Simulation summary

* cubic Hf3N4 (I-43d): LAK (remark: doubtful: it includes the strain energy of another functional's geometry) E_f -1.78 eV atom⁻¹
* RuRh4Al5 (P4/mmm), cell parameters taken from RuCo4Al5: DFT-r2SCAN N(E) within ~0.2 eV of EF 0.194 states/eV per atom